DFT results

r²SCAN with semicore states predicts that an O atom (bonded to 2 In, 1 Ga and 1 Zn at 1.92 to 2.28 Å) in amorphous InGaZnO4 generated with a cooling rate of 270 K/ps (defect-free, melt-quenched sample 8) (remark: such values missed their lab check; a learned potential made the glass) has a ¹⁷O quadrupolar coupling constant C_Q of 3.05 MHz.